First-principles data

1. orthorhombic SiTi₂Zn₅ (No. 55), (100) surface, thickness t = 8.2 Å: r2SCAN surface energy 1.95 J/m²